Calculated properties

Ga2Sc2AlN5 (gallium scandium aluminum nitride) (R3m, #160) (pressurized to 12 GPa) was studied in r²SCAN+D3(BJ)-ATM, where its direction-averaged optical dielectric constant equals 7.732 and its orientationally averaged refractive index in the long-wavelength limit equals 2.781.
Within rVV10, Ag1 Ga1 P2 S2 Se4 (C2, #5) (remark: doubtful) is found to have a directionally averaged hole effective mass (harmonic mean) of 0.648 m₀.
Within PBEsol, Ag2HgGeSSe3 (Cm) (-0.5% biaxial strain in the (001) plane) (remark: without LO-TO splitting) is found to have a highest phonon wavenumber at q = 0 (without LO–TO splitting) of 341 cm⁻¹.
Within PET-MAD-S 1.6 (machine-learned potential), GaAl4Sb5 (Imm2) is found to have a V/N of 29.4 Å³ per atom.
Within LDA, BaSrZn2O4 (barium strontium zinc oxide) (Pmn2_1, #31) (remark: doubtful) is found to have a directionally averaged hole effective mass (harmonic mean) of 1.555 m₀.
Within HSE06, S2 Se2 V1 W1 (Cm, #8) (remark: doubtful: it includes the strain energy of another functional's geometry) is found to have an E_form of -0.79 eV atom⁻¹.
Within HSE06, Au3SbSe4 (I-42m) is found to have a near-Fermi-level density of states (DOS, window half-width ≈ 0.4 eV) of 0.126 states/eV per atom and a max. Γ phonon freq. (computed cell) of 217.2 cm⁻¹.
Within PET-OMat-S (machine-learned potential), B5 In1 P6 (R3, #146) is found to have an E_form of -0.15 eV atom⁻¹.